DFT results

Crystal & Functional & Remark & Result \\
\hline
amorphous In85Sn8Al7 oxide & r2SCAN+rVV10 & a learned potential made the glass & harmonic vibrational heat capacity per unit mass at 100 K 0.165 J/g·K; harmonic vibrational heat capacity per unit mass at 150 K 0.241 J/g·K; harmonic vibrational heat capacity per unit mass at 200 K 0.299 J/g·K; harmonic vibrational heat capacity per unit mass at 250 K 0.341 J/g·K; harmonic vibrational heat capacity per unit mass at 300 K 0.371 J/g·K; harmonic vibrational heat capacity per unit mass at 400 K 0.409 J/g·K \\
glassy B–C–N (26 at.% B, 48 at.% C and 26 at.% N, 3.254 g/cc) & r2SCAN+rVV10 & a learned potential made the glass; the glass is under strong stress & harmonic vibrational heat capacity per unit mass at 500 K 1.25 J/g·K; harmonic vibrational heat capacity per unit mass at 600 K 1.42 J/g·K \\
a-Fe–B–P (76 at.% Fe, 9 at.% B and 15 at.% P) & DFT (r2SCAN) & a learned potential made the glass & harmonic vibrational heat capacity per unit mass at 100 K 0.242 J/g·K; harmonic vibrational heat capacity per unit mass at 150 K 0.342 J/g·K; harmonic vibrational heat capacity per unit mass at 200 K 0.400 J/g·K; harmonic vibrational heat capacity per unit mass at 250 K 0.435 J/g·K; harmonic vibrational heat capacity per unit mass at 300 K 0.457 J/g·K; harmonic vibrational heat capacity per unit mass at 400 K 0.482 J/g·K \\
amorphous Ta34Zr30Y20Sc16 oxide & r2SCAN+rVV10 & a learned potential made the glass & harmonic vibrational heat capacity per unit mass at 500 K 0.456 J/g·K; harmonic vibrational heat capacity per unit mass at 600 K 0.472 J/g·K \\
amorphous Ge40Ga11Se49 & r2SCAN+rVV10 & a learned potential made the glass & harmonic vibrational heat capacity per unit mass at 500 K 0.325 J/g·K; harmonic vibrational heat capacity per unit mass at 600 K 0.327 J/g·K \\
amorphous Sb29Ge20Si20Te31 & r2SCAN+rVV10 & a learned potential made the glass & harmonic vibrational heat capacity per unit mass at 500 K 0.256 J/g·K; harmonic vibrational heat capacity per unit mass at 600 K 0.258 J/g·K \\
glassy LaTiOx (La:Ti = 64:36) & r2SCAN+rVV10 & a learned potential made the glass & harmonic vibrational heat capacity per unit mass at 500 K 0.459 J/g·K; harmonic vibrational heat capacity per unit mass at 600 K 0.471 J/g·K \\
amorphous Sb23Te77 & r2SCAN+rVV10 & a learned potential made the glass & harmonic vibrational heat capacity per unit mass at 500 K 0.196 J/g·K; harmonic vibrational heat capacity per unit mass at 600 K 0.197 J/g·K \\
glassy hafnium barium aluminum oxide (Ba/(Hf+Ba+Al) = 0.12, Al/(Hf+Ba+Al) = 0.09) & r2SCAN+rVV10 & a learned potential made the glass & harmonic vibrational heat capacity per unit mass at 500 K 0.335 J/g·K; harmonic vibrational heat capacity per unit mass at 600 K 0.346 J/g·K \\
glassy BPAlLiOx (B:P:Al:Li = 52:22:18:8) & r2SCAN+rVV10 & a learned potential made the glass & harmonic vibrational heat capacity per unit mass at 500 K 1.12 J/g·K; harmonic vibrational heat capacity per unit mass at 600 K 1.20 J/g·K \\
amorphous Al52Ta18Ti17Si13 oxide & r2SCAN+rVV10 & a learned potential made the glass & harmonic vibrational heat capacity per unit mass at 100 K 0.182 J/g·K; harmonic vibrational heat capacity per unit mass at 150 K 0.298 J/g·K; harmonic vibrational heat capacity per unit mass at 200 K 0.397 J/g·K; harmonic vibrational heat capacity per unit mass at 250 K 0.476 J/g·K; harmonic vibrational heat capacity per unit mass at 300 K 0.539 J/g·K; harmonic vibrational heat capacity per unit mass at 400 K 0.625 J/g·K \\
a-Fe–Co–Zr (62 at.% Fe, 28 at.% Co and 10 at.% Zr) & DFT (r2SCAN) & a learned potential made the glass; some cells are partly ordered & harmonic vibrational heat capacity per unit mass at 500 K 0.403 J/g·K; harmonic vibrational heat capacity per unit mass at 600 K 0.406 J/g·K \\
glassy Al-Hf-O-N (cation ratio Al:Hf = 69:31, N/(N+O) = 0.2) & r2SCAN+rVV10 & a learned potential made the glass & harmonic vibrational heat capacity per unit mass at 100 K 0.145 J/g·K; harmonic vibrational heat capacity per unit mass at 150 K 0.238 J/g·K; harmonic vibrational heat capacity per unit mass at 200 K 0.320 J/g·K; harmonic vibrational heat capacity per unit mass at 250 K 0.386 J/g·K; harmonic vibrational heat capacity per unit mass at 300 K 0.437 J/g·K; harmonic vibrational heat capacity per unit mass at 400 K 0.506 J/g·K \\
glassy SiAlOx (Si:Al = 57:43) & r2SCAN+rVV10 & a learned potential made the glass & harmonic vibrational heat capacity per unit mass at 500 K 0.988 J/g·K; harmonic vibrational heat capacity per unit mass at 600 K 1.05 J/g·K \\
glassy Ge–Si–Te (26 at.% Ge, 39 at.% Si and 35 at.% Te) & r2SCAN+rVV10 & a learned potential made the glass & harmonic vibrational heat capacity per unit mass at 100 K 0.195 J/g·K; harmonic vibrational heat capacity per unit mass at 150 K 0.244 J/g·K; harmonic vibrational heat capacity per unit mass at 200 K 0.273 J/g·K; harmonic vibrational heat capacity per unit mass at 250 K 0.291 J/g·K; harmonic vibrational heat capacity per unit mass at 300 K 0.303 J/g·K; harmonic vibrational heat capacity per unit mass at 400 K 0.316 J/g·K \\
glassy GeSbTe (atomic ratio Ge:Sb:Te = 8.3:33.3:58.3) & r2SCAN+rVV10 & a learned potential made the glass & harmonic vibrational heat capacity per unit mass at 100 K 0.173 J/g·K; harmonic vibrational heat capacity per unit mass at 150 K 0.189 J/g·K; harmonic vibrational heat capacity per unit mass at 200 K 0.196 J/g·K; harmonic vibrational heat capacity per unit mass at 250 K 0.200 J/g·K; harmonic vibrational heat capacity per unit mass at 300 K 0.201 J/g·K; harmonic vibrational heat capacity per unit mass at 400 K 0.203 J/g·K \\